Calculated properties

We ran BEEF-vdW on the (110) surface of IrAu8 [I4/mmm] (6.1 Å film) and found that its vacuum work function is 5.27 eV.
When a (0001) slab of Cr$_{3}$N$_{2}$ [R$\bar{3}$c, no. 167] (film thickness 7.1 Å) is calculated with DFT (LDA), the vacuum work function is 5.97 eV.
We ran DFT (LDA) on a (110) slab of Sc$_{8}$FeCu$_{2}$ [C2/m, no. 12] (film thickness 13.4 Å) and found that its vacuum work function is 3.27 eV.
We ran DFT-PBEsol on the (110) surface of SrCaAg2 [P4/mmm] (10.6 Å film) and found that its vacuum work function is 2.68 eV.
When Si substituting for P in a sheet of CrPO5 (1 in 4) is calculated with DFT-PBEsol, the vacuum work function is 6.82 eV.
We ran DFT-HSE06 on the (101) surface of L10 VIr [P4/mmm] (13.1 Å film) and found that its vacuum work function is 4.58 eV.
We ran mBEEF on a (110) slab of Ti$_{4}$MoNi [P4/mmm, no. 123] (film thickness 8.7 Å) and found that its vacuum work function is 4.24 eV.
When a (100) slab of CaPdPtGe$_{2}$ [P4/nmm, no. 129] (film thickness 4.3 Å) is calculated with DFT-r2SCAN, the vacuum work function is 3.86 eV.